{"compound": "Si dangling bond (backed by two N and one O) with Al in place of the Si near the interface of SiO2 on Si3N4", "system": "distance from interface 2 into the amorphous Si₃N₄: 0.7 Å", "method": "HSE06", "remark": "one site in one model; one charge is only metastable; the glass itself may hold the carrier; this method missed its lab check", "defect level (-1/-2) above E_V of a-Si₃N₄ [eV]": 4.59}